compound & symmetry & system & lab value & theory & remark & result \\
\hline
TaReS2Se2 & P3m1 & - & - & PBE+D3(BJ) & - & unit-cell edge length a 3.324 Å; c-axis length 11.96 Å; density ρ 8.550 g/cm³; average distance from each atom to its closest neighbor 2.467 Å \\
Ag2S & Cmcm & -0.8% (001) biaxial strain & unstrained Ag2S (acanthite, P21/c): density = 7.2 g/cm³ (printed as specific gravity) & PBEsol & - & unit-cell edge length a 4.615 Å; b-axis lattice constant 6.890 Å; c-axis length 7.301 Å; density ρ 7.090 g/cm³; average distance from each atom to its closest neighbor 2.416 Å; minimum first-shell distance around S 2.397 Å \\
K14Mn2O9 & P-3 & - & - & PBE+U & - & unit-cell edge length a 7.594 Å; c-axis length 10.72 Å \\
AuCu3-type YIn3 & Pm-3m & - & a = 4.594 Å (300 K, X-ray diffraction) & PBEsol & - & unit-cell edge length a 4.566 Å; density ρ 7.559 g/cm³; average distance from each atom to its closest neighbor 3.229 Å \\
Pb3Hg2Te5 & C2/m & -1.2% biaxial strain in the (100) plane & - & PBEsol & - & unit-cell edge length a 14.75 Å; b-axis lattice constant 4.402 Å; c-axis length 10.68 Å; density ρ 9.072 g/cm³; average distance from each atom to its closest neighbor 3.069 Å; minimum first-shell distance around Pb 3.162 Å \\
TaNb2VO10 & Pm & +2.4% [010] uniaxial strain & - & PBE & - & unit-cell edge length a 3.986 Å; b-axis lattice constant 3.884 Å; c-axis length 12.61 Å; density ρ 4.916 g/cm³; average distance from each atom to its closest neighbor 1.840 Å; minimum first-shell distance around Ta 1.847 Å \\
ordered Sr0.5Ca0.5TiO3 & P4/mmm & - & - & PBE & - & unit-cell edge length a 3.908 Å; c-axis length 7.814 Å; density ρ 4.444 g/cm³; average distance from each atom to its closest neighbor 2.108 Å \\
MnFeNi2 & I-4m2 & +3.6% (001) biaxial strain & - & PBEsol & not the ground state & unit-cell edge length a 3.618 Å; c-axis length 6.984 Å; density ρ 8.287 g/cm³; average distance from each atom to its closest neighbor 2.514 Å; minimum first-shell distance around Fe 2.514 Å; first-shell Fe bond distance (max.) 2.559 Å \\